crystal  space group  system  method  result
SrZn2InGa  Imm2, no. 44  (0 1 0) surface, thickness t = 8.7 Å  BLYP  DOS near EF (about ±0.2 eV) 0.442 states/eV per atom
CaCuSn  P-62m, no. 189  (10-10) surface, thickness t = 19.1 Å  vdW-DF3-opt2  DOS near EF (about ±0.2 eV) 0.513 states/eV per atom
MnGaSn  I4/mmm, no. 139  -  r2SCAN  DOS near EF (about ±0.2 eV) 0.438 states/eV per atom; spin polarization near the Fermi level -31.63 %; largest on-site spin moment 3.693 μ_B
Y4Ge2N  I4/mmm  (001) surface, 22.6 Å film  optB88-vdW  DOS near EF (about ±0.2 eV) 0.740 states/eV per atom